DFT results

Formula & Symmetry & observed & Theory & Result \\
\hline
BeS (beryllium sulphide) & P42/mnm, No. 136 & BeS (F-43m): cohesive energy = 199.7 kcal/mol, or 4.33 eV per atom; BeS (ZnS type, F-43m): density = 2.36 g/cm³ & r2SCAN+rVV10 & mass density 2.27 g cm⁻³; formation energy ΔEcp relative to the most competing phases 64 meV atom⁻¹; E_coh 4.65 eV atom⁻¹ \\
AgIn3La6Se14 & P3, No. 143 & - & DFT (r2SCAN) & mass density 6.05 g cm⁻³; formation energy ΔEcp relative to the most competing phases 14 meV atom⁻¹; E_coh 4.57 eV atom⁻¹ \\
CaTa2O6 & Pbcn & - & DFT (r2SCAN) & mass density 7.28 g cm⁻³; formation energy ΔEcp relative to the most competing phases 22 meV atom⁻¹; E_coh 7.16 eV atom⁻¹ \\
Lu3BiMo2O12 & C2 & - & r2SCAN+U & mass density 8.12 g cm⁻³; formation energy ΔEcp relative to the most competing phases 8 meV atom⁻¹ \\